DFT results

| crystal | system | functional | length of the newly formed Si-Si bond in the product [Å] | product-state bond length of the newly formed Si–H bond [Å] |
|---|---|---|---|---|
| H-terminated Si(001)-(2×1) | reaction SiCl2(g) + H* → SiHCl2* (insertion in a surface bond) at a surface Si atom, surface supercell of 2.36 nm² | r²SCAN+rVV10 | 2.35 | 1.48 |